Computed values

According to hybrid DFT (HSE06), three-coordinated vacancy adjacent to two Sn dopants in the polar phase of HfO2 (Δμ(O) = −3 eV) has a trap depth E_t for the first electron of 3.24 eV, an optical ionisation energy of the first captured electron of 4.75 eV and a binding energy (BE) of 0.471 eV.